DFT results

α-W (100) on a rhombohedral Al₂O₃ (011̄2) substrate, coincidence cell 2 by r2SCAN+rVV10 → shortest distance across 2.14 Å, interface dipole 0.952 eV
SnSe₂ (0001) grown on hexagonal BN (0001) by r2SCAN+rVV10 with HSE06 band edges → valence offset (film less substrate) 0.402 eV, conduction offset (film less substrate) -3.85 eV
P4/nmm PbBrF(001) on F-43m ZnTe(100), fit 2 by r2SCAN+rVV10 → work of separation 0.484 J/m², shortest distance across 2.81 Å, interface dipole -0.0425 eV
cubic ZnS (110) covered by Sb (0001) by r2SCAN+rVV10 with HSE06 band edges (remark: this method failed a lab check: a barrier's change between two metals on one substrate) → electron barrier 1.46 eV, hole barrier 1.94 eV